Simulation summary

[HSE] Ta3MnRu2 (P4/mmm): DOS within ~0.4 eV of EF = 0.566 states/eV per atom
[GGA-PBEsol] hexagonal iron monogermanide, Nb substituting for Ge (site 2 of 2), 1/18 substitution: DOS within ~0.4 eV of EF = 0.834 states/eV per atom, near-EF spin polarization = -52.07 %, M_tot per cell = 21.07 μB, max. atomic spin moment ms = 1.469 μB
[optB86b-vdW] Al3Au8 (R-3c, No. 167), Pb substituting for Al (site 3 of 3), 1/12 substitution: DOS within ~0.4 eV of EF = 0.221 states/eV per atom
[r²SCAN] distrontium copper trioxide (Immm, No. 71), Br substituting for O (next to 1 Cu), 1/15 substitution: DOS within ~0.4 eV of EF = 0.173 states/eV per atom